Computed values

Within r2SCAN+rVV10, Cu₄TiTe₄ (P4̄3m, no. 215) is found to have a formation energy per atom of -0.3 eV/atom.

AsTe (Fm3̄m, no. 225) was studied in PBEsol, where its Allen–Dynes logarithmic average frequency equals 11.3 meV, its clean-limit London penetration depth equals 24 nm, its ξ_clean equals 156 nm, its spread of SC gap Δ(k) over the FS equals 39 % and its electron–phonon coupling constant times mean square phonon energy equals 139 meV².

Pb₃InTe₄ (Pm3̄m, no. 221) was studied in r2SCAN+rVV10, where its ρ_calc equals 7.78 g/cc, its ΔE vs. competing phases equals 37 meV/atom, its cohesive energy equals 3.19 eV/atom and its DOS at EF equals 0.23 per eV per atom.

Within r2SCAN, In2Nb4O11 (R-3c) is found to have a mean atomic volume of 13 A^3/atom.

Li₄Cu₂AlSn (P4̄m2, no. 115) was studied in r2SCAN, where its ρ_calc equals 4.32 g/cc, its ΔE vs. competing phases equals 86 meV/atom, its cohesive energy equals 2.87 eV/atom and its DOS at EF equals 0.28 per eV per atom.

Within r2SCAN+rVV10, Li3Zn3Si (P-3m1) is found to have a magnetic moment per atom of 0.0 Bohr magnetons per atom.

Li2Ti2CO2 (P-3m1) was studied in r2SCAN, where its ρ_calc equals 3.97 g/cc, its cohesive energy equals 5.49 eV/atom and its DOS at EF equals 0.261 per eV per atom.

MgTiN₂ (Pmmn, no. 59) was studied in HSE06, where its theoretical VBM–CBM gap equals 1.6 eV.

Cs₃BiCl₆ (Fm3̄m, no. 225) was studied in DD-RSH-CAM with spin-orbit coupling, where its theoretical VBM–CBM gap equals 5.6 eV.

Within r2SCAN, KAlGe (P4/nmm, no. 129) is found to have a ρ_calc of 3.02 g/cc, a ΔE vs. competing phases of -85 meV/atom, a cohesive energy of 3.05 eV/atom and a DOS at EF of 0.15 per eV per atom.

LaSbSe (I4/mmm) was studied in r2SCAN+rVV10, where its formation energy per atom equals -1.8 eV/atom.

MnBr₂ (I4̄2d, no. 122) (element: Mn) was studied in PBEsol+U+V (U and V by linear response), where its highest PBEsol+U+V on-site magnetic moment equals 4.44 μB.

Within r2SCAN, Zr4CuP (P4/mcc) is found to have a mean atomic volume of 19 A^3/atom.

Within r2SCAN, BaOs₄Bi₁₂ (Im3̄, no. 204) is found to have a formation energy per atom of 0.1 eV/atom.

Mg₂Zn₂Si₅P₇ (P2, no. 3) was studied in r2SCAN, where its ρ_calc equals 2.76 g/cc, its ΔE vs. competing phases equals 105 meV/atom and its cohesive energy equals 3.66 eV/atom.

Within a learned potential, quasi-harmonic to first order, on a structure that the potential relaxed and DFT didn't, Y₂Os₃Al₇Si₂ (Cmcm, no. 63) is found to have a MLIP-predicted c-axis CTE at room temperature of 7.0 ×10⁻⁶ K⁻¹.